trigonal InSiSe₃ (P3̄1m) was studied in r²SCAN+rVV10, where its B0 equals 33 GPa.
Within the study of a defect (r²SCAN+rVV10, against HSE06's band edges), iron at an interstitial site in rhombohedral BiSbTe₃ (R3m) is found to have a ΔEf of the defect at midgap under optimal growth conditions for its formation of 1.31 eV and a ΔEf of the interstitial (EF at mid-gap, μ of the pure element) of 1.31 eV.
Within r2SCAN meta-GGA, monoclinic Cu₂Mn₃O₈ (C2/m) (remark: the crystal is unstable) is found to have a reaction energy for O₂ evolution of 1.90 eV per molecule.
orthorhombic Mg₃Ni₂Si₂ (Immm) was studied in r2SCAN meta-GGA, where its ρ equals 3.77 g/cm3, its formation energy ΔEcp relative to the most competing phases equals 225 meV/atom, its cohesive energy per atom equals 3.56 eV/atom and its density of states at the Fermi energy equals 0.36 per eV per atom.
Within r²SCAN+rVV10, orthorhombic Sc₄PS₂ (Cmcm) is found to have an E_f of -1.72 eV/atom.
HfZn2Sn (P4/mmm) was studied in r²SCAN+rVV10, where its mean atomic volume equals 17.6 Å³/atom.
Within r²SCAN+rVV10, tetragonal HoAgBi₂ (P4/nmm) is found to have a mean atomic volume of 25.5 Å³/atom.
LaOSe (Cmce) was studied in HSE06 hybrid DFT, where its E_f equals -2.73 eV/atom.
triclinic Ag₁₁CuAl₁₂Se₁₂S₁₂ (P1) was studied in HSEsol, where its E_f equals -0.83 eV/atom.
trigonal La₄ZrN₄ (P3̄m1) was studied in r2SCAN meta-GGA, where its elongation of the Wulff polyhedron equals 1, its Wulff shape flatness equals 1.25, its Wulff area ratio A_{hkl}/A_total for the dominant form equals 34 %, its weighted surface energy of the Wulff shape equals 0.769 J/m2, its ΔEf (5 nm particle) equals -1.299 eV/atom and its Wulff crystal sphericity equals 0.89.
Within r2SCAN meta-GGA, a (11̄1) slab of triclinic In₂₄Al₇BN₃₂ (P1) is found to have a γ_surf of 1.43 J/m2.
A (112̄) slab of monoclinic Ta₃Nb₂Ru (C2/m) was studied in r2SCAN meta-GGA, where its E_vac − EF equals 4.55 eV.
Within r2SCAN meta-GGA, a (101̄0) slab of hexagonal Sc₄GeN₃ (P6₃/mmc) (remark: on (10−10), next to Ge and Sc) is found to have a dissociation barrier of adsorbed H₂ (r2SCAN) of 0.26 eV, an activation barrier Ea for dissociative adsorption of H₂(g) calculated with the r2SCAN functional of 0.11 eV, an E_ads(dissociated H₂, adjacent fragments, r2SCAN) of -0.01 eV and an energy of the H₂ dissociation transition state with the r2SCAN functional of 0.11 eV.
Within r²SCAN+U+rVV10, trigonal NiSnCl₆ (P3̄1c) is found to have a maximum local moment m_max of 1.67 μB, a saturation magnetic polarisation Js of 0.00 T and a ferromagnetic stabilization energy relative to the lowest competing magnetic order of -1 meV per magnetic atom.
Within HSEsol, triclinic Ag₄Cu₄Al₈Te₁₅Se (P1) is found to have a calculated band gap Eg of 2.07 eV.
Within r²SCAN+rVV10, rhombohedral Zr₃N₂ (R3̄c) is found to have an E_f of -1.64 eV/atom.
Within r2SCAN meta-GGA, hexagonal RbScO₂ (P6₃/mmc) is found to have a total magnetic moment per atom of 0.00 μB/atom.
tetragonal FeCuAl (P4/nmm) was studied in r²SCAN, for its lowest face, where its surface energy γ equals 1.68 J/m2 and its electron work function equals 4.78 eV.
Within r²SCAN+rVV10, rhombohedral Ba₂BiSbO₆ (R3̄) is found to have an E_f of -2.31 eV/atom.
Within TASK, orthorhombic LaYO3 (Pnma) is found to have a calculated band gap Eg of 5.68 eV.
Within r2SCAN meta-GGA, interstitial O in Ta2Nb3 (Fmmm) is found to have a binding energy (BE) of one additional O atom of 4.43 eV, an effective volume of one added oxygen atom of 7.3 Å^3 and a M_tot(host cell + one O atom) − M_tot(host cell) of 0.00 μB.
Within r²SCAN+U, trigonal MnSb₂O₆ (P3̄1m) is found to have an E_f of -1.76 eV/atom.
Within r2SCAN meta-GGA, trigonal FePd₂ (P3̄m1) is found to have a ρ of 10.47 g/cm3, a formation energy ΔEcp relative to the most competing phases of 52 meV/atom, a cohesive energy per atom of 4.40 eV/atom and a density of states at the Fermi energy of 0.64 per eV per atom.
Within r2SCAN meta-GGA, monoclinic Ti₅N₂ (C2/c) is found to have a ΔE_ads(OH) at the r²SCAN level of -2.84 eV, a DFT-r2SCAN adsorption energy of atomic chlorine of -3.12 eV and an atomic chlorine adsorption energy minus OH adsorption energy from the r²SCAN meta-GGA of -0.282 eV.